Simulation summary

Crystal & Space group & Case & Method & Remark & Result \\
\hline
HfSiO4 & I41/amd & Sb on Hf's site, net spin 1 μB at charge -2 and 0 μB at charge -3 & DD-r2SCAN & one charge is never the lowest (negative U); a lower electronic state was found; such values missed their lab check & vertical photoionization energy (electron release from charge -3) 3.97 eV; vertical emission energy if radiative (hole capture at charge -3) 4.61 eV \\
an As vacancy near the interface of pseudomorphic In0.5Ga0.5P on GaAs(001) & - & 4.9 Å into the GaAs from interface 1, at a site bonded to 4 Ga & DFT-HSE06 & one site in one model; this method missed its lab check & isotropic Ga-69 hyperfine coupling of the atom with the most spin (charge state +2) 484.3 MHz \\
amorphous SiO2 with 4.1 F per nm² & - & etch step (*O)3SiF + H2O(g) → (*O)2SiF(OH) + *OH (H2O breaking the Si-O back bond), at the Si that starts bonded to F at 1.56, O at 1.61, O at 1.62 and O at 1.64 Å, whose 1.62 Å bond breaks, 1.45 nm² cell & transition-state theory on HSE06-D3(BJ)//r2SCAN+rVV10 with a CCSD(T) cluster correction & r2SCAN+rVV10 missed its lab check on barriers; one patch of a glass that a learned potential made; one site of one small amorphous model; the surface is metastable, as it has a lower form & log10 of the rate of crossing the barrier in s⁻¹ (from the gas at 1 Torr, per free site, 25 °C) -17.4; log10 of the rate of crossing the barrier in s⁻¹ (from the gas at 1 Torr, per free site, 250 °C) -9.2; log10 of the rate of crossing the barrier in s⁻¹ (from the gas at 1 Torr, per free site, 600 °C) -4.7; log10 of the rate constant of crossing the barrier in s⁻¹ (from the adsorbed state, 25 °C) -10.9; log10 of the rate constant of crossing the barrier in s⁻¹ (from the adsorbed state, 250 °C) -1.4 \\
TiC & Fm-3m & He_i defect, lowest-energy site, relative to He gas & r2SCAN+rVV10 on rescaled r2SCAN geometries & not checked against measurements & solution energy (without zero-point energy) 5.02 eV; solution energy (with zero-point energy from r2SCAN) 5.10 eV \\
SiCl4* → SiCl3* + Cl* on the Ni-terminated (100) surface of δ-Ni2Si (b < a < c setting) with 3.8 SiCl/nm² preadsorbed & - & 1.05 nm² of surface per periodic cell & optB88-vdW//rev-vdW-DF2 & the same calculation in rev-vdW-DF2 missed its lab check on clean surfaces' barriers; the saddle is mainly another motion than the bond's breaking; the clean surface's value is doubtful & energy of the transition state less that on the clean surface, both relative to the gas 0.01 eV \\
Σ83 (735)[11-2] symmetric tilt grain boundary in rock-salt ZrN & - & - & DFT-r2SCAN & not checked against measurements & work of separation to the crystal's plain, relaxed faces 2.87 J/m²; work of cleaving the perfect crystal on the boundary's planes 5.20 J/m² \\
non-crystalline In-Ga oxide of metal composition In:Ga = 3:1 & - & O atom (neighbours Ga at 1.83 Å (which has 5 O), Ga at 1.99 Å (6 O), In at 2.14 Å (5 O), In at 2.36 Å (5 O); 2.85 Å from the defect) at an O vacancy (charge 0; the missing O was bonded to 4 In; nearest metals In at 1.7 Å, In at 2.3 Å, In at 2.6 Å, In at 2.7 Å and Ga at 2.9 Å) & HSE06 on r2SCAN geometries & such values missed their lab check; a learned potential made the glass; it may ionize in a larger cell & quadrupole coupling C_Q of ¹⁷O 3.03 MHz; field-gradient asymmetry η 0.25 \\
a single Ge adatom on bare β-Mo2N(001) & - & - & transition-state theory on r2SCAN+rVV10 with rev-vdW-DF2's prefactor & this method missed its lab check on barriers; the slab's magnetism may be an artefact & rate per path of hopping in the easiest direction (25 °C) 2.1e-11 s⁻¹; rate per path of hopping in the easiest direction (100 °C) 1e-06 s⁻¹; rate per path of hopping in the easiest direction (250 °C) 0.23 s⁻¹; rate per path of hopping in the easiest direction (400 °C) 210 s⁻¹ \\
rutile SnO2 & P42/mnm & Ru_Sn defect, charge +1, spin 3/2, about D2h symmetry, nucleus: Sn with 6 O at 2.04 to 2.12 Å, 3.2 Å from the atom with the most spin, mean of 2 alike & PBEsol on HSE06 geometries & - & net spin on the atom (in its Voronoi cell) 0.016 electrons \\
hydroxylated α-Al2O3(0001) surface with 15.3 nm⁻² of bridging OH & - & reaction O-ZnEt* + H2O → O-Zn(OH)* + C2H6 (co-reactant's ligand exchange; following O-H* + ZnEt2 → O-ZnEt* + C2H6; the grafted Zn is bonded to one O and two OH of the surface), calculated in a cell of 1.37 square nanometers & r2SCAN+rVV10 & the reference surface relaxed to a lower form & zero-point correction to the activation barrier (from the adsorbed state) -0.14 eV; zero-point correction to the transition-state energy (relative to the separated reactants) -0.05 eV; zero-point correction to the adsorption energy before reaction 0.09 eV; zero-point correction to the reaction energy (from the separated reactants to the separated products) 0.06 eV \\
Ru(0001)-(2×2)-O (hcp hollow, 1/4 ML) & - & band of the in-plane vibration of H bonded to three Ru (the higher in wavenumber of 2 such; 2 modes per cell) at the reacting site after the step H2 → H* + H* (H2 dissociates at a bond to H), cell covering 1.0 square nanometres & DFT-PBEsol & such values missed their lab check in r2SCAN+rVV10; the product may have lower forms & harmonic wavenumber (intensity-weighted mean) 822 cm-1 \\
clean Rh(111) & - & reaction NH2* → NH* + H* (ligand's decomposition on a metal; following NH3 → NH2* + H), cell cross-section 0.99 nm² parallel to the surface & r2SCAN+rVV10 & r2SCAN+rVV10's magnetism here may be an artefact & N-H distance at the transition state (a bond that the reaction breaks) 1.41 Å; lower bound on the transition state's imaginary frequency 1131 cm-1 \\